Computed values

Compound & Theory & Remark & Activation energy (Ea) relative to the adsorbed reactant state [eV] \\
\hline
CH2NH2* dissociation to CH2* + NH2* on TaSi2(10-12)-Si & rev-vdW-DF2 & this method missed its lab check & 1.29 \\
surface reaction CH3C_ads → CH2C_ads + H_ads on single-crystal Cu(111) & rev-vdW-DF2 & this method missed its lab check & 1.15 \\
surface reaction C2H5_ads → C2H4_ads + H_ads on single-crystal Ru(10-11) & RPBE//rev-vdW-DF2 & - & 0.36 \\
rearrangement of adsorbed Ta(NH3)Br2 to adsorbed Ta(HBr)(NH2)Br on the N-terminated (10-11) surface of ε-TaN & optB88-vdW//rev-vdW-DF2 & the same calculation in rev-vdW-DF2 missed its lab check; a lower path, on which other bonds change too, may exist; the barrier may be too low, as DFT didn't follow the whole path & 2.07 \\